DFT results

Task: estimate the r2SCAN+rVV10 result for Li4Mg2ON2 (space group R3m, #160).
Answer: formation energy per atom -1.1 eV per atom

Q: What does r2SCAN meta-GGA give for Dy4Rh3Pd2Bi4 (space group P-43m, #215)?
A: The formation energy per atom is -0.8 eV per atom.

Task: estimate the r2SCAN meta-GGA result for Hf3Pt3Sb4 (space group I-43d, #220).
Answer: formation energy per atom -0.8 eV per atom

Q: What does r2SCAN meta-GGA give for ZnBe2S3 (space group Cc, #9)?
A: The formation energy per atom is -1.1 eV per atom.

Task: estimate the r2SCAN+rVV10 result for potassium trichloride (space group C2/m, #12).
Answer: formation energy per atom -1.2 eV per atom

Q: What does r2SCAN meta-GGA give for Cs2Pd5Se6 (space group R-3m, #166)?
A: The formation energy per atom is -0.6 eV per atom.

Q: What does r2SCAN meta-GGA give for KYO2 (space group Fd-3m, #227)?
A: The formation energy per atom is -3.0 eV per atom.

Q: What does r2SCAN meta-GGA give for CoSc7Cl12 (space group R-3)?
A: The formation energy per atom is -2.1 eV per atom.

Q: What does r2SCAN meta-GGA give for Li4TcRhSi2 (space group R3m)?
A: The formation energy per atom is -0.4 eV per atom.

Task: estimate the r2SCAN+rVV10 result for Ra2SrCl6 (space group Immm, #71).
Answer: formation energy per atom -2.9 eV per atom

Task: estimate the r2SCAN+rVV10 result for NaAgAs2Te4 (space group C2/m, #12).
Answer: formation energy per atom -0.2 eV per atom

Task: estimate the HSE06+D3 result for Rb2(NO2)Cl (space group Pmn21, #31).
Answer: formation energy per atom -1.4 eV per atom